DFT results

Task: estimate the HSE06 result for the point defect N_O in HfO₂ (space group Pca2₁, no. 29) (charge +2, spin 1/2, on the O site with 3 Hf at a mean 2.10 Å, about C1 symmetry, nucleus: Hf with 7 O at 2.03 to 2.42 Å, 3.22 Å from the atom with the most spin) (remark: the electron may be partly the host's own; the isotropic part lacks core polarization).
Answer: smallest-magnitude principal value of the ¹⁷⁷Hf hyperfine tensor 16.1 MHz, principal component of A(¹⁷⁷Hf) with the second-largest magnitude 16.3 MHz and ¹⁷⁷Hf A-tensor eigenvalue of largest magnitude 22.4 MHz